1. NiSe2 (nickel diselenide) (P-3m1, trigonal): r2SCAN+rVV10 DOS within ~0.4 eV of E_F 0.435 states/eV per atom
2. SrPb4Se5 (Immm, orthorhombic): MACE-MPA-0 (machine-learned potential) bulk modulus B_0 44 GPa
3. Ga3AlN3As (Cm): N12 cell volume per atom 13.2 Å3/atom
4. Sr2K2NiO2Se2 (I4/mmm, tetragonal): r²SCAN unit cell dimension a 4.210 angstrom, c 21.44 angstrom, mass density 4.387 g/cc, mean nearest-neighbour distance 2.623 angstrom
5. Na2CdO2 (I4/mmm): TM (remark: doubtful) m_h* (harmonic average over directions) 1.711 m₀
6. VMoSSe3 (P3m1, trigonal), with the lattice vectors of TaMoSSe3: GGA-PBEsol DOS within ~0.2 eV of E_F 0.198 states/eV per atom, spin polarisation of the electronic states near the Fermi level -47.67 %, maximum local spin moment 1.188 μB
7. CrWMo2Pt8 (I4/mmm, tetragonal): GGA-PBEsol DOS within ~0.4 eV of E_F 0.748 states/eV per atom, spin polarisation of the electronic states near the Fermi level 3.15 %, VRH shear modulus G 126.7 GPa, Hill Young's modulus E_H 330.5 GPa, highest phonon frequency at q = 0 for the cell used in the calculation 263.1 cm^-1, maximum local spin moment 1.065 μB
8. K2SnSe3 (P-1, triclinic): GGA-PBEsol (remark: without LO-TO splitting) top zone-centre optical mode 261 cm^-1
9. GaAl3As2Sb2 (P3m1, trigonal): HSE theoretical lowest direct bandgap 0.405 eV
10. Hf3SSe2Te3 (P3m1, trigonal), (0001)-plane biaxial strain: -4.5%: HSE06+D3(BJ) DOS within ~0.2 eV of E_F 0.209 states/eV per atom, E_strain 43.95 meV atom⁻¹, mean in-plane stress σ_∥ (positive = tensile) -6.783 GPa
11. Rb2TiBr2Cl4 (I4/mmm, tetragonal): r²SCAN ΔE_f -2.02 eV/atom
12. Ti4TaCo3 (P4/mmm, tetragonal), ε_[110] = +0.8%, uniaxial: r²SCAN (remark: without LO-TO splitting) top zone-centre optical mode 322 cm^-1
13. AgLiCdSiS4 (I-4, tetragonal): MACE-MPA-0 (machine-learned potential) ΔE_f -0.72 eV/atom
14. Hf4Al2CF (P-3m1, trigonal): GGA-PBEsol (remark: without LO-TO splitting) top zone-centre optical mode 625 cm^-1
15. VWMo2Si8 (P4/mmm, tetragonal): r2SCAN+SOC theoretical E_g 0.00 eV
16. AlAu2Cu9 (P-3m1, trigonal): WC (remark: doubtful: it includes the strain energy of another functional's geometry) E_mix (ref. AuCu3 and AlCu3, both Pm-3m) 16.10 meV atom⁻¹